Simulation summary

Si: silicon with 1 N and 2 Si added, structure 77f625 / PBEsol / E_rel (start = 0): 0.01 eV
SiO2: α-quartz with 3 Ge and 1 O added, and 3 Si removed, in charge state −2, structure b4fe3c / PBEsol / E_rel (start = 0): -0.83 eV
Al2O3: the α-Al2O3(0001) surface with 2 F and 2 H added, structure cd1e98 / DFT-r2SCAN / E_rel (start = 0): -0.39 eV
HfO2: polar orthorhombic HfO2 with 1 N, 1 Y and 1 H added, and 1 Hf and 1 O removed, in charge state −1, structure e94ee3 / PBEsol / E_rel (start = 0): -0.74 eV